## PtGe (C2/m)
DFT (r2SCAN) results
C_abs/V of a small sphere in water (400–700 nm): 12 μm²/μm³
C_abs/V of a small sphere in water (700–1350 nm): 6.0 μm²/μm³

## Ba2Pd4BiAs3 (P-4m2)
DFT (r2SCAN) results
C_abs/V of a small sphere in water (400–700 nm): 27 μm²/μm³
C_abs/V of a small sphere in water (700–1350 nm): 7.1 μm²/μm³

## YAu2Zn3 (C2/m)
DFT (r2SCAN) results
C_abs/V of a small sphere in water (400–700 nm): 18 μm²/μm³
C_abs/V of a small sphere in water (700–1350 nm): 3.5 μm²/μm³

## V2AlB6 (P6/mmm)
DFT (r2SCAN) results
C_abs/V of a small sphere in water (400–700 nm): 15 μm²/μm³
C_abs/V of a small sphere in water (700–1350 nm): 4.0 μm²/μm³

## MoPt2Ag (P4/mmm)
DFT (r2SCAN) results
C_abs/V of a small sphere in water (400–700 nm): 12 μm²/μm³
C_abs/V of a small sphere in water (700–1350 nm): 3.5 μm²/μm³

## YCo3Si2 (Imma)
DFT (r2SCAN) results
C_abs/V of a small sphere in water (400–700 nm): 17 μm²/μm³
C_abs/V of a small sphere in water (700–1350 nm): 5.2 μm²/μm³

## La4Y3 (I4/mmm)
DFT (r2SCAN) results
C_abs/V of a small sphere in water (400–700 nm): 17 μm²/μm³
C_abs/V of a small sphere in water (700–1350 nm): 4.4 μm²/μm³

## LaRhPt2Ga4 (R-3m)
DFT (r2SCAN) results
C_abs/V of a small sphere in water (400–700 nm): 18 μm²/μm³
C_abs/V of a small sphere in water (700–1350 nm): 5.4 μm²/μm³